Computed values

## Ge3Si3N8 in Cc
r²SCAN+D3(BJ) results
theoretical VBM–CBM gap: 4.08 eV

## Mo2Ni in Fm-3m
EAM (force field) results
remark: doubtful: the cell is unstable against strain in DFT
bulk modulus B: 147 GPa

## trigonal tungsten molybdenum nitride (W₃Mo₅N₈) in No. 164, uniaxial strain ε = -1% along [11̄00]
PET-OMat-S (machine-learned potential) results
volume: 10.1 Å³ per atom

## trigonal indium gallium phosphide (InGa₂P₃) in No. 156
PET-OMat-S (machine-learned potential) results
volume: 22.7 Å³ per atom

## PrAu2Cd in Fm-3m, +2.25% biaxial strain in the (001) plane
DFT (PBEsol) results
remark: not the ground state
DOS near E_F (about ±0.2 eV): 2.625 states/eV per atom
mean Fermi speed: 1.373 10⁵ m/s
DOS spin polarization near E_F: 75.71 %
largest local magnetic moment (spin contribution): 1.981 μ_B
E_strained − E_unstrained: 2.979 meV/atom
half-trace of the in-plane stress tensor (compression negative): 1.744 GPa

## tetragonal hafnium zirconium tantalum oxide (HfZr₂TaO₈) in No. 115, -1% biaxial strain parallel to (100)
PET-OMAD-S (machine-learned potential) results
volume: 10.7 Å³ per atom

## trigonal Hg₄SSe₃ in No. 156
AM05 results
ΔH_f: -0.33 eV/atom

## rhombohedral Si₅CGe₄ in No. 160, +2% biaxial strain parallel to (0001)
DFT (PBEsol) results
volume: 19.6 Å³ per atom

## Hf2PtNiGe2 in P-4m2, +1% biaxial strain in the (001) plane
GW (G0W0 from PBE) results
theoretical minimum direct energy gap: 1.103 eV

## TiW2NbSi4 in Pmm2, -1% uniaxial strain along [010]
r2SCAN meta-GGA results
volume: 14.9 Å³ per atom

## rhombohedral intermetallic CoFe in No. 166, uniaxial strain ε = +0.75% along [0001]
DFT (PBEsol) results
remark: doubtful
DOS near E_F (about ±0.2 eV): 1.260 states/eV per atom
DOS spin polarization near E_F: -33.05 %

## monoclinic magnesium zinc oxide (MgZn₄O₅) in No. 8, +0.5% biaxial strain parallel to (100)
r2SCAN meta-GGA results
distance from magnesium to the furthest atom in its first coordination sphere: 1.968 Å
ε_zz (z normal to the (100) plane): -0.563 %

## AcI3 in P63/m
DFT (PBEsol) results
CBM effective mass: 0.66 mₑ

## orthorhombic NbTiSiGe in No. 25, +1% biaxial strain parallel to (001)
DFT (PBEsol) results
DOS near E_F (about ±0.2 eV): 0.564 states/eV per atom
E_strained − E_unstrained: 3.198 meV/atom
half-trace of the in-plane stress tensor (compression negative): 3.330 GPa

## Sn5SbAs6 in Cm, +1% biaxial strain in the (100) plane
PBE+D3(BJ) results
DOS near E_F (about ±0.4 eV): 0.390 states/eV per atom

## monoclinic Al₂Ga₂As₃Sb in No. 6
MACE-MPA-0 (machine-learned potential) results
remark: without LO-TO splitting
highest phonon wavenumber at q = 0 (without LO–TO splitting): 329 cm⁻¹

## Sc2AlBiO6 in R3, R3 order with 38% unlike pairs
MACE-MPA-0+D3(BJ) (machine-learned potential) results
volume: 11.8 Å³ per atom

## rhombohedral cobalt nickel silicide (CoNiSi₄) in No. 166, uniaxial strain ε = -1.5% along [0001]
DFT (PBEsol) results
unit-cell edge length a: 3.784 Å
unit-cell parameter c: 18.20 Å
mass density: 5.075 g/cm3
mean nearest-neighbour distance: 2.279 Å
d_min(Ni–first shell): 2.320 Å
distance from nickel to the furthest atom in its first coordination sphere: 2.325 Å

## YSi2TaO8 in I-4m2, -1% uniaxial strain along [100]
SevenNet-l3i5 (machine-learned potential) results
E_strained − E_unstrained: 1.214 meV/atom
σ (uniaxial, tension positive): -3.495 GPa

## trigonal tantalum niobium nitride (TaNbN₂) in No. 156, 5 GPa
DFT (PBEsol) results
DOS near E_F (about ±0.4 eV): 0.301 states/eV per atom

## MoVF6Cl2 in Fm-3m
PET-OMat-S (machine-learned potential) results
remark: not the ground state
lowest zone-centre optic mode frequency (negative when imaginary): 73.47 cm⁻¹

## monoclinic strontium vanadium oxide (Sr₃V₂O₆) in No. 12
PBE+U results
unit-cell edge length a: 20.63 Å
lattice constant b: 3.901 Å
unit-cell parameter c: 4.055 Å
angle β between the conventional lattice vectors a and c: 101.1 degrees

## orthorhombic SiGe in No. 40, uniaxial strain ε = -0.8% along [100]
r2SCAN meta-GGA results
volume: 21.2 Å³ per atom

## wurtzite AlAs
DFT (PBE) results
theoretical VBM–CBM gap: 1.75 eV
lab value: AlAs (F-43m): band gap 2.16 eV (298 K)

## rhombohedral intermetallic TaRu₁₁ in No. 155
DFT (PBE) results
mass density: 12.70 g/cm3
mean nearest-neighbour distance: 2.648 Å
unit-cell edge length a: 4.745 Å
unit-cell parameter c: 26.01 Å
⟨d⟩ from the Ta site to its 12 NNs: 2.727 Å

## orthorhombic potassium strontium lanthanum oxide (K₂Sr₃La₂O₇) in No. 71, uniaxial strain ε = +1.2% along [100]
PET-OMAD-S (machine-learned potential) results
volume: 18.3 Å³ per atom

## HfSnS4, sheet
DFT-LDA results
ionization potential: 6.67 eV

## zincblende SnC
rSCAN results
volume: 16.1 Å³ per atom

## FeNiTe2 in P-3m1, -1.2% biaxial strain in the (11-20) plane
SevenNet-0 (machine-learned potential) results
volume: 18.0 Å³ per atom

## Al5P3As2 in R3m, +3% biaxial strain in the (0001) plane
DFT (PBEsol) results
CBM effective mass: 0.33 mₑ

## rhombohedral PbSiGeC in No. 160
PW91 results
ΔH_f: 0.57 eV/atom

## ScYAl2O6 in R3
DFT (PBE) results
remark: doubtful
CBM effective mass: 2.66 mₑ